With r2SCAN meta-GGA, we obtain for Zr2PdAs2 (P63/mmc, no. 194) an absorption of a small sphere in water (400 to 700 nm) of 15 μm²/μm³ and an absorption of a small sphere in water (700 to 1350 nm) of 5.0 μm²/μm³.

Calculations on La8Al2Si (C2/m, no. 12) with r2SCAN meta-GGA yield an absorption of a small sphere in water (400 to 700 nm) of 15 μm²/μm³ and an absorption of a small sphere in water (700 to 1350 nm) of 4.1 μm²/μm³.

Calculations on Sr2Pd6Ge (P-3m1, no. 164) with r2SCAN meta-GGA yield an absorption of a small sphere in water (400 to 700 nm) of 20 μm²/μm³ and an absorption of a small sphere in water (700 to 1350 nm) of 6.4 μm²/μm³.

Calculations on ZrTaNb2 (P4/mmm, no. 123) with r2SCAN meta-GGA yield an absorption of a small sphere in water (400 to 700 nm) of 17 μm²/μm³ and an absorption of a small sphere in water (700 to 1350 nm) of 3.3 μm²/μm³.

Calculations on MnNi4Ga3 (R-3m, no. 166) with r2SCAN meta-GGA yield an absorption of a small sphere in water (400 to 700 nm) of 20 μm²/μm³ and an absorption of a small sphere in water (700 to 1350 nm) of 8.0 μm²/μm³.

With r2SCAN meta-GGA, we obtain for TiGaAl (I41/amd, no. 141) an absorption of a small sphere in water (400 to 700 nm) of 13 μm²/μm³ and an absorption of a small sphere in water (700 to 1350 nm) of 4.8 μm²/μm³.

With r2SCAN meta-GGA, we obtain for ZrRu4Al3 (P4/mmm, no. 123) an absorption of a small sphere in water (400 to 700 nm) of 13 μm²/μm³ and an absorption of a small sphere in water (700 to 1350 nm) of 9.1 μm²/μm³.

With r2SCAN meta-GGA, we obtain for AgAuGa (P-6m2, no. 187) an absorption of a small sphere in water (400 to 700 nm) of 13 μm²/μm³ and an absorption of a small sphere in water (700 to 1350 nm) of 3.0 μm²/μm³.

With r2SCAN meta-GGA, we obtain for PdAg3Au2 (P6/mmm, no. 191) an absorption of a small sphere in water (400 to 700 nm) of 26 μm²/μm³ and an absorption of a small sphere in water (700 to 1350 nm) of 4.7 μm²/μm³.

Calculations on Ca2RhGa7 (P-4m2, no. 115) with r2SCAN meta-GGA yield an absorption of a small sphere in water (400 to 700 nm) of 12 μm²/μm³ and an absorption of a small sphere in water (700 to 1350 nm) of 5.8 μm²/μm³.

Calculations on ScHfCuZn (P4mm, no. 99) with r2SCAN meta-GGA yield an absorption of a small sphere in water (400 to 700 nm) of 18 μm²/μm³ and an absorption of a small sphere in water (700 to 1350 nm) of 6.6 μm²/μm³.

Calculations on TiV5Mn4 (P4/mmm, no. 123) with r2SCAN meta-GGA yield an absorption of a small sphere in water (400 to 700 nm) of 9.8 μm²/μm³ and an absorption of a small sphere in water (700 to 1350 nm) of 5.9 μm²/μm³.

Calculations on LaPt4ZnAl2 (R-3m, no. 166) with r2SCAN meta-GGA yield an absorption of a small sphere in water (400 to 700 nm) of 21 μm²/μm³ and an absorption of a small sphere in water (700 to 1350 nm) of 3.6 μm²/μm³.

Calculations on Ca4Au (Fdd2, no. 43) with r2SCAN meta-GGA yield an absorption of a small sphere in water (400 to 700 nm) of 76 μm²/μm³ and an absorption of a small sphere in water (700 to 1350 nm) of 5.6 μm²/μm³.

With r2SCAN meta-GGA, we obtain for LaYMo2Si2C (Cm, no. 8) an absorption of a small sphere in water (400 to 700 nm) of 14 μm²/μm³ and an absorption of a small sphere in water (700 to 1350 nm) of 4.8 μm²/μm³.

Calculations on BaSrAgZn (Amm2, no. 38) with r2SCAN meta-GGA yield an absorption of a small sphere in water (400 to 700 nm) of 42 μm²/μm³ and an absorption of a small sphere in water (700 to 1350 nm) of 6.2 μm²/μm³.

With r2SCAN meta-GGA, we obtain for Y2Cu2Sn (Immm, no. 71) an absorption of a small sphere in water (400 to 700 nm) of 22 μm²/μm³ and an absorption of a small sphere in water (700 to 1350 nm) of 5.4 μm²/μm³.

With r2SCAN meta-GGA, we obtain for NbMo2 (Fmmm, no. 69) an absorption of a small sphere in water (400 to 700 nm) of 10 μm²/μm³ and an absorption of a small sphere in water (700 to 1350 nm) of 3.6 μm²/μm³.

Calculations on BaMg2Zn9 (R-3m, no. 166) with r2SCAN meta-GGA yield an absorption of a small sphere in water (400 to 700 nm) of 8.3 μm²/μm³ and an absorption of a small sphere in water (700 to 1350 nm) of 2.8 μm²/μm³.

Calculations on WNi2Ru (P4/mmm, no. 123) with r2SCAN meta-GGA yield an absorption of a small sphere in water (400 to 700 nm) of 8.1 μm²/μm³ and an absorption of a small sphere in water (700 to 1350 nm) of 2.4 μm²/μm³.

With r2SCAN meta-GGA, we obtain for ZrAu (P4/nmm) an absorption of a small sphere in water (400 to 700 nm) of 11 μm²/μm³ and an absorption of a small sphere in water (700 to 1350 nm) of 4.9 μm²/μm³.

Calculations on Zr4IrCu (Cmmm) with r2SCAN meta-GGA yield an absorption of a small sphere in water (400 to 700 nm) of 14 μm²/μm³ and an absorption of a small sphere in water (700 to 1350 nm) of 3.8 μm²/μm³.

Calculations on Ti3Ru4Al (Pmmm) with r2SCAN meta-GGA yield an absorption of a small sphere in water (400 to 700 nm) of 6.6 μm²/μm³ and an absorption of a small sphere in water (700 to 1350 nm) of 3.0 μm²/μm³.

Calculations on Rh4Ir (I4/m) with r2SCAN meta-GGA yield an absorption of a small sphere in water (400 to 700 nm) of 6.3 μm²/μm³ and an absorption of a small sphere in water (700 to 1350 nm) of 1.5 μm²/μm³.

With r2SCAN meta-GGA, we obtain for SrNiCu3 (Cmcm, no. 63) an absorption of a small sphere in water (400 to 700 nm) of 23 μm²/μm³ and an absorption of a small sphere in water (700 to 1350 nm) of 5.3 μm²/μm³.

Calculations on Mg6RhGa2 (P-62m, no. 189) with r2SCAN meta-GGA yield an absorption of a small sphere in water (400 to 700 nm) of 12 μm²/μm³ and an absorption of a small sphere in water (700 to 1350 nm) of 3.3 μm²/μm³.

With r2SCAN meta-GGA, we obtain for MnPd4Au4 (I4/mmm, no. 139) an absorption of a small sphere in water (400 to 700 nm) of 18 μm²/μm³ and an absorption of a small sphere in water (700 to 1350 nm) of 5.5 μm²/μm³.

With r2SCAN meta-GGA, we obtain for Fe3ZnAl4 (P4/mmm, no. 123) an absorption of a small sphere in water (400 to 700 nm) of 11 μm²/μm³ and an absorption of a small sphere in water (700 to 1350 nm) of 4.5 μm²/μm³.

Calculations on Ba2NiBi5 (I4mm) with r2SCAN+rVV10 yield an absorption of a small sphere in water (400 to 700 nm) of 22 μm²/μm³ and an absorption of a small sphere in water (700 to 1350 nm) of 4.8 μm²/μm³.

Calculations on Li4Tl3Sn (I4/mmm, no. 139) with r2SCAN meta-GGA yield an absorption of a small sphere in water (400 to 700 nm) of 9.5 μm²/μm³ and an absorption of a small sphere in water (700 to 1350 nm) of 1.0 μm²/μm³.

With r2SCAN meta-GGA, we obtain for Lu2Ni2Al (Immm, no. 71) an absorption of a small sphere in water (400 to 700 nm) of 19 μm²/μm³ and an absorption of a small sphere in water (700 to 1350 nm) of 5.5 μm²/μm³.

Calculations on ZrAg2Zn (F-43m, no. 216) with r2SCAN meta-GGA yield an absorption of a small sphere in water (400 to 700 nm) of 22 μm²/μm³ and an absorption of a small sphere in water (700 to 1350 nm) of 6.5 μm²/μm³.